Calculated properties

diffusion Monte Carlo on cohesion (with LDA's fixed nodes) run on calcium titanate-type Al2MgO4 finished: cohesive energy E_coh from diffusion quantum Monte Carlo = 6.05 eV per atom; vs lab value: Al2MgO4 (Fd-3m): cohesive energy 6.101 eV per atom
r2SCAN run on GaFe4Mn in P3m1, no. 156 finished: K0 = 147 GPa